crystal  symmetry  case  method  remark  result
GaAs  -  vacancy–nitrogen defect pair (V_Ga–N_As), charge -2, spin 1/2, about C1 symmetry, nucleus: As with 3 Ga at 2.43 to 2.47 Å, 3.52 Å from the atom with the most spin  HSE06 hybrid DFT  -  CQ(⁷⁵As) 42.7 MHz; ηQ 0.45; Voronoi spin population of the atom 0.232 electrons; s-orbital spin population in the atom's PAW sphere 0.019 electrons; integrated p spin density inside the atomic PAW sphere 0.116 electrons
α-quartz SiO₂  -  arsenic–arsenic defect pair (As_Si–As_Si), charge +1, spin 1/2, about C1 symmetry, nucleus: As with 4 O at 1.68 Å, part of the defect, 3.15 Å from the atom with the most spin  HSE06 hybrid DFT  this charge is never the stable one  CQ(⁷⁵As) -33.9 MHz; ηQ 0.24; Voronoi spin population of the atom 0.002 electrons; s-orbital spin population in the atom's PAW sphere -0.001 electrons; integrated p spin density inside the atomic PAW sphere -0.002 electrons; d-projected spin magnetization within the atom's PAW sphere 0.002 electrons
beta-Si3N4  P63/m  As on Si's site, charge -2, spin 1/2, about C1 symmetry, nucleus: As with 2 N at 1.88 to 1.91 Å, part of the defect and with the most spin  PBEsol on HSE06 geometries  this charge is never the stable one; the sign means little, as η is near 1  CQ(⁷⁵As) 160 MHz
GaN  -  arsenic at the gallium position (As_Ga), charge +1, spin 1/2, about C3v symmetry, nucleus: As with 4 N at 1.91 to 2.16 Å, part of the defect, 2.16 Å from the atom with the most spin  HSE06 hybrid DFT  this charge is never the stable one  CQ(⁷⁵As) -31.9 MHz; ηQ 0.00; Voronoi spin population of the atom 0.188 electrons; s-orbital spin population in the atom's PAW sphere 0.171 electrons; integrated p spin density inside the atomic PAW sphere 0.001 electrons; d-projected spin magnetization within the atom's PAW sphere -0.001 electrons